DFT results

revTPSS predicts that a neutral W-site vacancy (V_W) in Co1 Ni1 P4 W2 in #164 (vs. pure elements, 32 atoms/cell) (remark: doubtful: it includes the strain energy of another functional's geometry) has a defect formation enthalpy ΔH_f of 2.84 eV.
DFT (PBEsol) predicts that Pb2SnSeTe2 in P3m1 has a shear modulus (VRH average) of 28.91 GPa, a VRH Young's modulus of 72.21 GPa, an elastic constant C11 of 84.86 GPa, an elastic constant C12 of 22.25 GPa and an elastic constant C13 of 37.10 GPa.
hybrid DFT (HSE06) predicts that the (001) surface of BaAg2GeS4 in I222 (4.0 Å film) has an EA of 3.11 eV.
HISS gives the perovskite sodium iron trifluoride(100) surface (5.7-Å-thick slab) (remark: doubtful: this k-mesh is coarse for a metal) an IP of 6.34 eV.
DFT (r2SCAN) gives the Au4 La1(001) surface in #139 (4.8-Å-thick slab) (remark: doubtful) a WF of 3.98 eV.
DFT (r2SCAN) predicts that Al8 Co1 Ni1 Rh6 in #139 has a V/N of 12.8 Å³/atom.
MS1 predicts that the (100) surface of HgZn2Te3 in I-4m2 (8.8 Å film) has a theoretical direct band gap of 1.289 eV.
mBEEF predicts that S substituting for As (S_As) (next to 3 Al and 1 In) in Al4 As3 In2 Sb3 in #1 (1 out of 6) (remark: doubtful: it includes the strain energy of another functional's geometry) has a ΔE_sub of 0.59 eV.
hybrid DFT (HSE06) predicts that AgAuCu4Ga2Te8 in Imm2 has a near-Fermi-level density of states (DOS, window half-width ≈ 0.4 eV) of 0.372 states/eV per atom and a mixing energy relative to AuCu2GaTe4 and AgCu2GaTe4 in the Amm2 structure of -0.566 meV/atom.
DFT (r2SCAN) gives the Mo1 Si4 Ti1(001) surface in #12 (7.1-Å-thick slab) a γ_surf of 1.34 J/m^2.
r2SCAN+D4+SOC predicts that the (100) surface of BaMgPF in P4/nmm (8.6 Å film) has an EA of 2.07 eV.
DFT (r2SCAN) gives Sn substituting for Sb (Sn_Sb) (site 3 of 4) in As1 In6 P1 Sb4 in #1 (1 out of 8) a ΔE_sub of 0.88 eV.
TASK predicts that europium hydride bromide (EuHBr) in #129 has a largest single-site spin moment (m_max) of 6.593 μB.
DFT (PBEsol) predicts that Pb substituting for Rh in KRhTe2 in R-3m (1 in 7) has a ΔE_sub of 0.98 eV.
r2SCAN+rVV10 gives the (110) surface of NbNiAl2 in P4/mmm (10.1 Å film) a theoretical energy band gap of 0.00 eV.
HSE03 gives N substituting for O (N_O) (next to 2 Ta) in Nb4 O9 Sr2 Ta1 in #123 (1 out of 18) a near-Fermi-level density of states (DOS, window half-width ≈ 0.4 eV) of 0.118 states/eV per atom.
BEEF-vdW predicts that Ba8 Cu1 Ga2 in #12 (remark: doubtful: it includes the strain energy of another functional's geometry) has a heat of formation of -0.15 eV atom⁻¹.
DFT (r2SCAN) gives a slab cut parallel to the (101) plane of Cl2 Co2 O4 Sr3 (≈8 Å thick, Co → Mn substitution at the outermost Co sites) a net magnetization of 0.64 μB per atom.
DFT (PBEsol) gives the Ag3 Au2(010) surface in #71 (6.1-Å-thick slab) a WF of 4.71 eV.
DFT (r2SCAN) predicts that Li1 Ni4 Sc8 Zn3 in #139 has a heat of formation of -0.39 eV atom⁻¹.
DFT (PBEsol) predicts that the (001) surface of Hf3ZnGa3 in C2/m (12.3 Å film) has a near-Fermi-level density of states (DOS, window half-width ≈ 0.2 eV) of 0.599 states/eV per atom.
N12 gives a 2D slab of Bi2 Ga1 Sb3 Te9 in #8 (thickness 1 layer) (remark: doubtful) an IP of 4.73 eV.
HSE12s gives Ag3 Ca4 Ge1 in #166 a near-Fermi-level density of states (DOS, window half-width ≈ 0.4 eV) of 0.378 states/eV per atom.
DFT (PBEsol) gives a neutral V-on-Au antisite in Ag2AuVS4 in I-42m (32-atom cell, from the pure elements) a defect formation enthalpy ΔH_f of -0.92 eV.
hybrid DFT (HSE06) predicts that the Ga1 Ni2 Sc3(110) surface in #123 (11.2-Å-thick slab) has a WF of 3.59 eV.
PET-OMAD-S (machine-learned potential) predicts that Al2In3NAs3Sb in Cm has a V/N of 23.7 Å³/atom.
vdW-DF-cx predicts that Ir1 Nb1 Sr1 in #129 has a near-Fermi-level density of states (DOS, window half-width ≈ 0.4 eV) of 0.810 states/eV per atom.
DFT (PBEsol) gives a neutral Pt-site vacancy (V_Pt) (next to 1 Ni, 8 Pt and 3 Zn) in Ni1 Pt6 Zn2 in #69 (vs. pure elements, 27 atoms/cell) a defect formation enthalpy ΔH_f of 1.51 eV.
WC gives the Al1 Y2 Zn1(110) surface in #123 (5.0-Å-thick slab) a WF of 2.62 eV.
DFT (PBEsol) gives NbV2 in P63/mmc a near-Fermi-level density of states (DOS, window half-width ≈ 0.4 eV) of 1.014 states/eV per atom, a shear modulus (VRH average) of 45.60 GPa, a VRH Young's modulus of 127.1 GPa, an elastic constant C11 of 264.2 GPa, an elastic constant C12 of 168.2 GPa and an elastic constant C13 of 165.5 GPa.
DFT-LDA gives the ordered Cd0.6Zn0.4Se0.2Te0.8(11-20) surface in #160 (8.8-Å-thick slab) a theoretical energy band gap of 1.29 eV.
HISS gives Ru9 Sb8 Zn7 in #225 a near-Fermi-level density of states (DOS, window half-width ≈ 0.4 eV) of 0.300 states/eV per atom.